* ZrMoO4 [C2/m], at 600 K: r²SCAN+U lattice thermal conductivity 9.5 W m⁻¹ K⁻¹, isotope-pure lattice thermal conductivity (LTC) 9.6 W m⁻¹ K⁻¹, κ_lat (grain size 100 nm) 7.1 W m⁻¹ K⁻¹, thermal diffusivity α (lattice only) 3.0 mm²/s, constant-volume volumetric heat capacity ρc_v 3.13 MJ/(m³ K), heat-capacity-weighted relative anharmonic linewidth (% of phonon frequency) 4.0
* Ir2S3 [Pbcn], at 600 K: r²SCAN lattice thermal conductivity 12 W m⁻¹ K⁻¹, isotope-pure lattice thermal conductivity (LTC) 12 W m⁻¹ K⁻¹, κ_lat (grain size 100 nm) 7.5 W m⁻¹ K⁻¹, thermal diffusivity α (lattice only) 4.9 mm²/s, constant-volume volumetric heat capacity ρc_v 2.51 MJ/(m³ K), heat-capacity-weighted relative anharmonic linewidth (% of phonon frequency) 0.66
* CaCrO(AsO4) [C2/c], at 600 K: r²SCAN+U lattice thermal conductivity 2.6 W m⁻¹ K⁻¹, isotope-pure lattice thermal conductivity (LTC) 2.6 W m⁻¹ K⁻¹, κ_lat (grain size 100 nm) 2.3 W m⁻¹ K⁻¹, thermal diffusivity α (lattice only) 0.82 mm²/s, constant-volume volumetric heat capacity ρc_v 3.17 MJ/(m³ K), heat-capacity-weighted relative anharmonic linewidth (% of phonon frequency) 5.1
* A-type Y2O3 [P-3m1], at 300 K: r²SCAN lattice thermal conductivity 5.9 W m⁻¹ K⁻¹, isotope-pure lattice thermal conductivity (LTC) 5.9 W m⁻¹ K⁻¹, κ_lat (grain size 100 nm) 4.5 W m⁻¹ K⁻¹, thermal diffusivity α (lattice only) 2.4 mm²/s, constant-volume volumetric heat capacity ρc_v 2.48 MJ/(m³ K), heat-capacity-weighted relative anharmonic linewidth (% of phonon frequency) 3.4; vs expt.: Y2O3 (Ia-3): thermal conductivity = 13.4 W/(m K) (single crystal, undoped)
* Cu2HfTeSeS [C2/m], at 300 K: r²SCAN lattice thermal conductivity along the a axis 2.2 W m⁻¹ K⁻¹, κL,b 4.5 W m⁻¹ K⁻¹, κph ∥ c 1.3 W m⁻¹ K⁻¹
* Cs2Pt3S4 [Fmmm], at 300 K: r²SCAN+rVV10 lattice thermal conductivity along the a axis 5.1 W m⁻¹ K⁻¹, κL,b 4.6 W m⁻¹ K⁻¹, κph ∥ c 0.62 W m⁻¹ K⁻¹
* Sr2GeAsN [P21/m], at 300 K: r²SCAN lattice thermal conductivity 2.6 W m⁻¹ K⁻¹, isotope-pure lattice thermal conductivity (LTC) 2.6 W m⁻¹ K⁻¹, κ_lat (grain size 100 nm) 2.0 W m⁻¹ K⁻¹, thermal diffusivity α (lattice only) 1.6 mm²/s, constant-volume volumetric heat capacity ρc_v 1.60 MJ/(m³ K), heat-capacity-weighted relative anharmonic linewidth (% of phonon frequency) 2.0
* scandium oxyiodide [C2/m], at 300 K: r²SCAN+rVV10 lattice thermal conductivity 4.0 W m⁻¹ K⁻¹, isotope-pure lattice thermal conductivity (LTC) 4.0 W m⁻¹ K⁻¹, κ_lat (grain size 100 nm) 3.3 W m⁻¹ K⁻¹, thermal diffusivity α (lattice only) 2.5 mm²/s, constant-volume volumetric heat capacity ρc_v 1.57 MJ/(m³ K), heat-capacity-weighted relative anharmonic linewidth (% of phonon frequency) 1.9
* Gd3MnGaS7 [P63], at 300 K: r²SCAN lattice thermal conductivity along the a axis 1.5 W m⁻¹ K⁻¹, κL,b 1.5 W m⁻¹ K⁻¹, κph ∥ c 2.3 W m⁻¹ K⁻¹
* Sr7Sn(BO3)6 [R-3], at 300 K: r²SCAN lattice thermal conductivity 1.2 W m⁻¹ K⁻¹, isotope-pure lattice thermal conductivity (LTC) 1.2 W m⁻¹ K⁻¹, κ_lat (grain size 100 nm) 1.1 W m⁻¹ K⁻¹, thermal diffusivity α (lattice only) 0.55 mm²/s, constant-volume volumetric heat capacity ρc_v 2.19 MJ/(m³ K), heat-capacity-weighted relative anharmonic linewidth (% of phonon frequency) 4.4
* KNaTiO3 [C2/c], at 300 K: r²SCAN lattice thermal conductivity 4.1 W m⁻¹ K⁻¹, isotope-pure lattice thermal conductivity (LTC) 4.1 W m⁻¹ K⁻¹, κ_lat (grain size 100 nm) 3.4 W m⁻¹ K⁻¹, thermal diffusivity α (lattice only) 1.7 mm²/s, constant-volume volumetric heat capacity ρc_v 2.33 MJ/(m³ K), heat-capacity-weighted relative anharmonic linewidth (% of phonon frequency) 3.1
* Mo(PO4)F [C2/m], at 600 K: r²SCAN+U lattice thermal conductivity along the a axis 2.1 W m⁻¹ K⁻¹, κL,b 3.4 W m⁻¹ K⁻¹, κph ∥ c 2.0 W m⁻¹ K⁻¹